Simulation summary

formula	symmetry	system	method	remark	result
diamond cubic Si	No. 227	tellurium-oxygen pair (Te(Si)–O(i)), charge +1, spin 1/2, about Cs symmetry, nucleus: Si with 4 Si at 2.35 to 2.36 Å, 5.75 Å from the atom with the most spin, mean of 2 alike, the lower in isotropic coupling's size of 2 such	HSE06	probably depends on the cell's size	Voronoi atomic spin population ρ 0.009 electrons; atomic s spin population ρs (PAW sphere) 0.002 electrons; p-orbital spin population in the atom's PAW sphere 0.002 electrons
the aqueous cleavage of the Si-N bond of Si(NH2)3-NH2 (a cluster model of silicon nitride) by F⁻	-	2 further explicit waters, etchant at 1 mol/L, associative path	DLPNO-CCSD(T)/CBS//B3LYP-D4 plus ωB97M-V/SMD solvation	this method missed its lab check; the change with temperature is unreliable; ωB97M-V's Si-N barriers are far below those from measured etch rates	decadic logarithm of the Eyring–Polanyi rate per bond in s⁻¹ at 80 °C with etchant at 1 mol dm⁻³ 1.2
bilayer of H-WSeTe (Se-W-Te from the bottom) on H-WSeTe (Te-W-Se from the bottom) in AbA CbC stacking	-	site order: bottom to top, uppercase = anion	LDA	not checked against measurements	VBM relative to the vacuum level above -4.290 eV; conduction band edge Ec relative to the vacuum level on the upper side -3.555 eV
(CH3)3CNH2* → (CH3)3CNH* + H* on Mo(110) already carrying 2.7 × 10¹⁴ CH2CHCH2/cm²	-	1.12 nm² of surface per periodic cell	rev-vdW-DF2	this method missed its lab check on clean surfaces' barriers; the barrier may be too high, as the path starts above the reactants' lowest state	activation energy from the adsorbed reactant 0.86 eV; ΔETS relative to the clean surface (gas-phase reference for both) 0.64 eV